DFT results

Within rigid-ion Morse (force field), rutile SnO$_2$ (P4$_2$/mnm, #136) (+1.5% (100) biaxial strain) is found to have a frequency of the lowest Γ-point optical mode (negative values denote imaginary frequencies) of 170.0 cm⁻¹.
Within DFT (r2SCAN), K3In2GaO6 (C2/m) is found to have an E$_f$ of -1.83 eV atom⁻¹.
ordered Sc$_{0.2}$In$_{0.6}$Al$_{0.2}$N (R3m, #160) (+1% axial strain in the [1-100] direction) was studied in DFT (r2SCAN), where its frequency of the lowest Γ-point optical mode (negative values denote imaginary frequencies) equals 54.95 cm⁻¹.
Rb2GeF4Br2 (I4/mmm) (+2.25% biaxial strain in the (100) plane, other dimensions held) was studied in DFT (r2SCAN), where its static dielectric constant ε$_0$ equals 4.8.
Within BEEF-vdW, As2 W1 (P-6m2, #187) is found to have a C44 of 50.59 GPa, a Voigt-Reuss-Hill Poisson ratio ν$_{VRH}$ of 0.282, an isotropic aggregate V$_P$ of 4.276 km/s, a transverse sound velocity v$_t$ of the polycrystalline aggregate of 2.356 km/s and a Debye temperature from elastic constants of 289.3 K.
Au1 Ba2 P1 (Fm-3m, #225) was studied in DFT (r2SCAN), where its theoretical band gap equals 0.90 eV.
Within r2SCAN+SOC, C1 Cr1 (Fm-3m, #225) (under biaxial strain of +1.6% in the (110) plane, other dimensions fixed) is found to have a net magnetic moment μ of 0.96 Bohr magnetons per atom.
Within DFT (PBEsol), Mn2InGe (I4mm) is found to have an E$_f$ of 0.00 eV atom⁻¹.
Ag1 Au2 In1 Sr2 (P1, #1) was studied in HISS, where its DOS within ~0.4 eV of E$_F$ equals 0.440 states/eV per atom and its excess enthalpy over a mechanical mixture of C2/m SrAuAg and C2/m SrAuIn equals 14.48 meV per atom.
Within PBE0, ordered In$_{0.2}$Ga$_{0.8}$Sb (R3m, #160) (+2.4% (0001) biaxial strain) is found to have a volume of 31.1 Å³/atom.
Within AM05, F1 H4 K5 (R-3m, #166) (+3.6% shear, axes [0001] and [11-20]) is found to have a ΔE vs. the undeformed cell of 1.101 meV per atom and a shear stress of 0.443 GPa.
Within DFT-LDA, Cd5 O1 Te4 (I-4m2, #119) is found to have a volume of 28.4 Å³/atom.